Formula & Symmetry & Case & Method & Remark & E$_{surf}$ [J/m2] \\
\hline
Co1 Fe1(001) slab & Cmme & 7.9-Å-thick slab & PW91 & doubtful: it includes the strain energy of another functional's geometry & 2.49 \\
hafnon (HfSiO$_{4}$) & - & (110) slab, 7.0-Å-thick slab & r2SCAN+D3(BJ)-ATM & - & 1.65 \\
lithium niobite (LiNbO$_{2}$) & - & (11$\bar{2}$0) slab, 7.2-Å-thick slab & DFT (PBEsol) & - & 2.44 \\
LaSH & P4/nmm & (100) surface, 8.1 Å film & r2SCAN meta-GGA & - & 0.99 \\